O interstitial defect near the Al2O3–GaN(0001) interface, 3.8 Å from interface 1 into the amorphous Al2O3, Ga-polar (0001) GaN/Al2O3, 2 Al + 1 O neighbours in charge state 0, 3 Al in charge state -2 by TASK (remark: one site in one model; the same calculation in HSE06 missed its lab check) -> (0/-2) charge transition level above the VBM of GaN 0.44 eV
N vacancy plus F close to the interface between SiO2 and a polar face of GaN, Ga-face GaN(0001)/SiO2, interface no. 1, 1.3 Å on the GaN side by HISS (remark: one site in one model; a metastable level in HSE06; the same calculation in HSE06 missed its lab check) -> (+2/+1) charge transition level above the VBM of GaN 2.58 eV